Simulation summary

1. hydroxylated monoclinic HfO2(-111), with 2.3 terminal OH and 2.3 bridging OH per nm², surface O atom (bonded to 2 Hf, and to Hf of the adsorbate; 0.7 Å below the adsorbate-free surface's top heavy atom) beside the adsorbed product of the step O-H* + O-HfBr3* → (O)2HfBr2* + HBr (earlier: HfBr4 binds at O-H and loses Br as HBr), coverage 0.76 per nm²: r²SCAN+rVV10 (remark: the product may have lower forms) shortest O-Hf bond distance 2.10 Å, maximum bond distance r_max(O–Hf) 2.14 Å, O(surface)-Hf(adsorbate) bond distance 2.02 Å